DFT results

A magnesium-for-copper substitution in CuKH2 (I-42d) (1 out of 8) was studied in MS1, where its ΔE_sub equals 1.20 eV.